Calculations on intermetallic La₂Au₂Cd (space group P4/mbm) with r2SCAN+rVV10 yield a ΔH_f of -0.78 eV atom⁻¹. Calculations on GeWO4 (space group C2/c) with r2SCAN+D4 yield a ΔH_f of -1.95 eV atom⁻¹. Calculations on the lithium beryllium arsenide LiBeAs (space group Pnma) with HSE06+D3 yield a ΔH_f of -0.60 eV atom⁻¹. With r²SCAN, we obtain for DyCd2In (space group P4/mmm) a ΔH_f of -0.40 eV atom⁻¹.